Task: estimate the PBEsol + transition-state theory with r2SCAN vibrations result for the point defect V_Al in Al₅W (P6₃22) (remark: the same calculation in r2SCAN missed its lab check on diffusion in compounds).
Answer: log10 D_defect (cm²/s) at 300 °C, in-plane (⊥ c) -7.2

Q: What does TASK give for Re₂C (P6₃/mmc) (remark: not checked against measurements)?
A: The ballistic-limit conductance per cross-sectional area, current crossing the (0001) plane is 0.905 ×10¹⁵ S/m², the ballistic-limit conductance per cross-sectional area, current crossing the (101̄0) plane is 0.502 ×10¹⁵ S/m², the ballistic-limit conductance per cross-sectional area, current crossing the (112̄0) plane is 0.499 ×10¹⁵ S/m², the ballistic-limit conductance per cross-sectional area, current crossing the (101̄1) plane is 0.563 ×10¹⁵ S/m² and the direction-averaged specific Sharvin conductance is 0.682 ×10¹⁵ S/m².